| Formula | Case | Functional | sum of IAO charges on the outer-shell water molecules [e] |
|---|---|---|---|
| [Sn(SO4)(OH)2(H2O)3] dissolved in water | octahedral, singlet, ligand bound by 1 sulfuryl O; ligand, in any protonation state: sulfate | ωB97M-V/SMD//B3LYP-D4 with 12 explicit outer waters | 0.14 |